First-principles data

r2SCAN gives the point defect $\mathrm{Bi_{Te}}$ (site 3 of 3) in Ag$_{2}$BaSiSTe$_{3}$ in No. 1 (Bi doping level: 8.33%) a net magnetic moment of the simulation cell (spin only) of 1 Bohr magnetons and a maximum local spin moment of 0.223 Bohr magnetons.
PBEsol gives a (100)-oriented slab of Pd$_{8}$Nb (approx. thickness: 8 Å, orientation: {110} (parent cubic basis)) a DOS within ~0.2 eV of E$_{F}$ of 1.103 states/eV per atom.
HSE06 gives a neutral Co vacancy in Ta2CoAl3 in R-3m (24-atom cell) a DOS within ~0.4 eV of E$_{F}$ of 0.531 states/eV per atom.
HSE06 gives the (11$\bar{2}$0) surface plane of HgCd$_{3}$S$_{2}$Se$_{2}$ in No. 160 (8.4 Å thin film) an electron affinity (EA) of 4.19 eV.
HSEsol gives the (110) surface plane of Pt$_{2}$YCa in No. 225 (4.9 Å thin film) (remark: doubtful) a DOS within ~0.2 eV of E$_{F}$ of 0.510 states/eV per atom.
LAK gives the neutral point defect $\mathrm{V_{Sb}}$ in Sr$_{4}$Sb$_{3}$ in No. 220 (28-atom supercell, Sr-rich conditions) (remark: doubtful: it includes the strain energy of another functional's geometry) an E$_{f}$ of -2.06 eV.
r2SCAN predicts that the (100) surface plane of Al$_{3}$GaBAs$_{5}$ in No. 44 (7.7 Å thin film) has an ionization potential (IP) of 5.20 eV.
PBEsol gives the neutral point defect $\mathrm{V_{Ge}}$ (4-fold site) in AlZn$_{4}$Sr$_{2}$Ge$_{3}$ in No. 115 (30-atom supercell, referenced to the pure elements) an E$_{f}$ of 1.39 eV.